DFT results

Calculations on an added N atom (bonded to 2 O at 1.22 to 1.25 Å and 1 Zn at 2.24 Å; 3.4 Å into the amorphous InGaZnO4 from the interface) at N on O's site with added H (charge +6; 3.7 Å into the amorphous InGaZnO4 from the interface) in a stack of a-Al2O3/a-InGaZnO4 stack with HSE (remark: one small model of the interface; includes a wider rearrangement of the stack; an unsure alignment; atoms move off their sites) yield a ground-state intrinsic atomic orbital (IAO) charge on the nitrogen atom of 0.25 e.